Simulation summary

- beta-silicon nitride, point defect Fe_{i}, charge +2, spin 2, about Ci symmetry: PBEsol on HSE06 geometries net spin on all the Fe atoms 3.53 electrons, net spin on all the N atoms 0.45 electrons, net spin on all the Si atoms 0.02 electrons
- perovskite SrTiO3 with 1 Sc for Ti and 1 Ta for Ti in 8 formula units, lowest arrangement found, stress-free, space group P1, pseudocubic axes a ≤ b ≤ c: r2SCAN+rVV10 (remark: not checked against measurements; functionals give different space groups) lattice constant a 3.930 Å, lattice constant b 3.930 Å, lattice constant c 3.934 Å, volume per formula unit 60.76 Å³, mean bond angle at the anions that join octahedra 168.8 degrees, largest deviation of a cell angle from 90° 0.2 degrees
- the transition state of the gas-phase reaction CoCp2 + SiH(NH2)3 → CoHCp + Si(NH2)3(cyclo[CHCHCHCHCH]), doublet path; second reactant: a molecular model of a hydride on nitride; surface modeled: silicon nitride: ωB97X-D3(BJ) (remark: another of the model's groups binds in the highest saddle, which may lie too low) magnitude of the imaginary frequency 185 cm-1, Co-N distance (additional bond between the two reactants) 1.98 Å, Co-N Mayer bond order (additional bond between the two reactants) 0.58, Co-Si distance (additional bond between the two reactants) 2.52 Å, Co-Si Mayer bond order (additional bond between the two reactants) 0.27, C-Si distance (additional bond between the two reactants) 2.78 Å
- silicon carbide in P63mc, no. 186, In_Si at the Si core of the basal-plane 30° Shockley partial dislocation, 4H polytype, Burgers vector 1/3⟨1-100⟩, line along ⟨11-20⟩, glide plane (0001), core structure: glide set, with its core atoms paired along the line, one defect per 12.3 Å of line: r²SCAN (remark: this method missed its lab check in Si) binding energy to the dislocation (positive if they attract, Fermi level 0.44 eV above the valence band) 1.63 eV, binding energy to the dislocation (positive if they attract, Fermi level 2.44 eV above the valence band) 0.76 eV